* h-BN, hydrogen–nitrogen complex (H<sub>i</sub>–N<sub>B</sub>), at the measured lattice, charge -2, spin 1/2, about C1 symmetry, nucleus: H with 1 N at 1.05 Å, part of the defect, 2.74 Å from the atom with the most spin: r2SCAN on HSE06 geometries isotropic ¹H hyperfine coupling a -1.24 MHz, axial ¹H hyperfine coupling b (A∥ = a + 2b) 7.59 MHz, net spin on the atom (in its Voronoi cell) 0.018 electrons